DFT results

compound & space group & system & theory & work function [eV] \\
\hline
D03 GaFe$_3$ & - & (110) face, top layer GaFe3, then GaFe3 & DFT-r2SCAN & 4.73 \\
cubic Fe4 P12 U1 (310) surface & Im-3 & terminated by P over 2 P and 2 P & DFT-r2SCAN & 4.68 \\
FeMn$_2$Ge$_3$ & Cmmm, #65 & (010) face, top layer half a plane of FeGe, then Ge & DFT-r2SCAN & 4.56 \\
Al$_7$Cu$_2$Y$_2$La & R$\bar{3}$m, #166 & (01$\bar{1}$2) face, top layer CuAl$_2$, then Y & DFT-r2SCAN & 3.79 \\
Al$_8$Fe$_4$Gd & I4/mmm, #139 & (110) face, top layer half a plane of Fe, then 2 Al & DFT-r2SCAN & 4.20 \\
Ag3Sn & Fm-3m & (100) surface, ending in half a plane of Ag over AgSn & DFT-r2SCAN & 4.37 \\
Nb$_{10}$LiO$_{18}$ & P2$_1$/c, #14 & (010) face, top layer half a plane of O, then Nb, 2 Nb, 2 Nb, LiO$_8$, 2 Nb, 2 Nb, Nb, 10 O and Nb & DFT-r2SCAN & 5.28 \\
Mo2B3 & Cmcm & (131) surface, ending in B over MoB, B and Mo & DFT-r2SCAN & 4.83 \\